Computed values

Calculations on AlCl3 [R-3] with r²SCAN+D3(BJ) yield a Γ-point frequency of the computational cell's topmost phonon branch of 450.7 cm-1. Calculations on NaK2P [P63mc] with DFT (LDA) yield a Γ-point frequency of the computational cell's topmost phonon branch of 218.7 cm-1.